Calculated properties

Crystal & Symmetry & Case & Theory & Remark & Result \\
\hline
Sn3Si11C2 & Cm & - & optB88-vdW & - & DOS near EF (about ±0.4 eV) 0.190 states/eV per atom \\
Zn2SeS & P-4m2, #115 & V(Se)⁰ defect, periodic cell with 32 atoms & PBE & - & calculated maximum gap around the Fermi energy 1.677 eV; calculated energy separation between the highest filled and lowest empty states 1.677 eV \\
Co9S8 & I4/mmm, #139 & Co(S)⁰ defect (4-fold site), periodic cell with 34 atoms & PBE & - & avg. 1NN radial relaxation around the defect (+ outward, − inward) 0.091 Å; largest atomic shift in the host crystal 0.091 Å \\
ZrTiN2 & R-3m & (11-20) surface, 9.4 Å film & PBEsol & doubtful & DOS near EF (about ±0.2 eV) 0.359 states/eV per atom \\
AuGaO3 & Cc & - & PBEsol & - & harmonic average of the effective mass of holes over crystal directions 1.349 m_0 \\
SnSi3 & P3m1 & - & GFN1-xTB (tight binding) & - & volume per atom 24.1 A^3/atom \\
(110)-oriented NiCo2Ti3Si3 surface & Amm2, #38 & film thickness 6.9 Å & PBEsol & - & electron work function 4.20 eV \\
ZrSiGeO6 & P2, #3 & - & LDA & doubtful: it includes the strain energy of another functional's geometry & energy of mixing ΔE_mix (reference states: ZrSi2O6 and ZrGe2O6, both in space group C222) 3.48 meV atom⁻¹ \\
Cu5Ni5La2 & Amm2, #38 & - & r2SCAN & doubtful: it includes the strain energy of another functional's geometry & ΔHf -0.22 eV per atom \\
LiPt & P-6m2 & (11-20) surface, 6.9 Å film & PBE & doubtful & DOS near EF (about ±0.2 eV) 0.509 states/eV per atom \\
GaAl2As3 & I-4m2 & - & MACE-MPA-0 (machine-learned potential) & - & volume per atom 23.5 A^3/atom \\
ZrHfO4 & Pc, #7 & V(Hf)⁰ defect, periodic cell with 24 atoms & HSE06 & doubtful & calculated maximum gap around the Fermi energy 2.834 eV; calculated energy separation between the highest filled and lowest empty states 1.422 eV; total magnetic moment per cell 2 μB; highest spin magnetic moment among all atomic sites 0.744 μB \\
(001)-oriented tetragonal rutile VO2 surface & - & film thickness 4.3 Å & PBE & - & DOS near EF (about ±0.2 eV) 0.360 states/eV per atom; near-EF spin polarization 98.27 %; highest spin magnetic moment among all atomic sites 0.821 μB \\
Cd3Hg3Se2Te4 & P1 & Ag substituting for Hg (site 1 of 3), 1 in 6 & LDA & doubtful: it includes the strain energy of another functional's geometry & substitutional energy 0.56 eV \\
(0001)-oriented TaGeSi surface & P3_212, #153 & film thickness 11.1 Å & PBEsol & - & electron work function 4.32 eV \\
trogtalite (CoSe2) & - & (001) surface plane, film thickness 5.8 Å & PBE & - & highest spin magnetic moment among all atomic sites 0.890 μB \\
MnSb2Se4 & P-1, #2 & V(Mn)⁰ defect (site 2 of 2), periodic cell with 28 atoms & optB86b-vdW & not the ground state; doubtful & near-EF spin polarization 81.51 % \\
In3PAs2 & Imm2, #44 & - & PBEsol & - & B0 59 GPa \\
W4Se7Te & P3m1 & neutral W vacancy (site 2 of 4), 36-atom cell & PBEsol & doubtful & total magnetic moment per cell 0.349 μB; highest spin magnetic moment among all atomic sites 0.049 μB \\
(11-20)-oriented In4NAs3 surface & R3m, #160 & film thickness 4.1 Å & r2SCAN & - & calculated VBM–CBM gap 1.86 eV \\
HfSSe & - & two-dimensional structure & LDA & - & E_vac − E_VBM 6.00 eV \\
PtK2C2 & - & thin (11-20)-oriented layer, thickness: approx. 10 Å, indexing: ordered cell, substitution: Na for outermost K & HSE06@PBE & - & calculated minimum direct band gap 1.176 eV \\
WMoS3Te & Pmn21 & sheet, 2 layers & LDA & - & calculated minimum direct band gap 0.863 eV \\
MoSeTe & P6_3mc, #186 & - & PBE+D3(BJ) & - & volume per atom 21.7 A^3/atom \\